Task: estimate the rev-vdW-DF2 result for boron nitride in P-6m2 ([1-100], [0001] shear strain component = +0.75%).
Answer: average nearest-neighbor distance 1.449 Å, shortest B–neighbor distance in the first coordination shell 1.449 Å and first-shell B bond distance (max.) 1.450 Å

Task: estimate the r2SCAN result for ThPd2H2 in P6/mmm (on the lattice of ThNi2H2).
Answer: average nearest-neighbor distance 1.898 Å and average distance from the Pd site to its 2 nearest neighbors 1.749 Å

Q: What does PBEsol give for Ni3CoAl6 in P3m1 (on the lattice of Ru3CoAl6)?
A: The average nearest-neighbor distance is 2.475 Å and the average distance from the Ni site to its 11 nearest neighbors is 2.607 Å.

Q: What does rev-vdW-DF2 give for Mo2SSe3 in P3m1 (+3% biaxial strain in the (0001) plane, other dimensions held)?
A: The average nearest-neighbor distance is 2.521 Å, the shortest Mo–neighbor distance in the first coordination shell is 2.451 Å and the first-shell Mo bond distance (max.) is 2.563 Å.

Task: estimate the PBEsol result for silicon(IV) oxide in C2 ([100], [010] shear strain component = +3.6%).
Answer: average nearest-neighbor distance 1.622 Å, shortest O–neighbor distance in the first coordination shell 1.611 Å and first-shell O bond distance (max.) 1.645 Å

Q: What does PBE give for Sr₂ZrHfO₆ in P4/mmm (lattice fixed to that of Sr₂ZrTiO₆)?
A: The average nearest-neighbor distance is 2.192 Å and the average distance from the Hf site to its 6 nearest neighbors is 2.025 Å.

Q: What does PBE give for InAlPAs in P3m1 (-2.4% biaxial strain parallel to (0001), zero out-of-plane strain)?
A: The average nearest-neighbor distance is 2.461 Å, the shortest P–neighbor distance in the first coordination shell is 2.419 Å and the first-shell P bond distance (max.) is 2.555 Å.

Q: What does PBEsol give for AuAgSn8 in C222 (+1.5% biaxial strain in the (001) plane, other dimensions held)?
A: The average nearest-neighbor distance is 2.884 Å, the shortest Ag–neighbor distance in the first coordination shell is 2.889 Å and the first-shell Ag bond distance (max.) is 2.919 Å.

Q: What does r2SCAN give for chalcopyrite CuInSe2 in I-42d (+1.5% shear strain between [100] and [001])?
A: The average nearest-neighbor distance is 2.470 Å, the shortest Cu–neighbor distance in the first coordination shell is 2.421 Å and the first-shell Cu bond distance (max.) is 2.425 Å.

Q: What does PBE+D3(BJ) give for CuO4I in I-42m (on the lattice of AgO4I) (remark: doubtful)?
A: The average nearest-neighbor distance is 1.916 Å and the average distance from the Cu site to its 4 nearest neighbors is 2.022 Å.

Q: What does LDA give for Cd3HgTe4 in P-43m (+2% biaxial strain in the (001) plane, other dimensions held)?
A: The average nearest-neighbor distance is 2.820 Å, the shortest Te–neighbor distance in the first coordination shell is 2.819 Å and the first-shell Te bond distance (max.) is 2.832 Å.

Q: What does r2SCAN give for SnGe₂Si₃N₈ in C2 (-2.4% biaxial strain parallel to (001), zero out-of-plane strain)?
A: The average nearest-neighbor distance is 1.744 Å, the shortest Sn–neighbor distance in the first coordination shell is 1.950 Å and the first-shell Sn bond distance (max.) is 1.966 Å.

Task: estimate the PBEsol result for KO4I in I41/a (on the lattice of KO4Br) (remark: doubtful).
Answer: average nearest-neighbor distance 1.963 Å and average distance from the I site to its 4 nearest neighbors 1.819 Å

Q: What does PBE give for CdInAlO₄ in Imma ([001], [100] shear strain component = +2.25%)?
A: The average nearest-neighbor distance is 2.022 Å, the shortest In–neighbor distance in the first coordination shell is 2.160 Å and the first-shell In bond distance (max.) is 2.212 Å.

Task: estimate the PBEsol result for RbAlPBr in Cc (lattice fixed to that of RbFePBr).
Answer: average nearest-neighbor distance 2.572 Å and average distance from the Al site to its 2 nearest neighbors 2.230 Å

Task: estimate the PBE result for SbAl in I4₁/amd (lattice fixed to that of TiAl).
Answer: average nearest-neighbor distance 2.727 Å and average distance from the Sb site to its 12 nearest neighbors 2.862 Å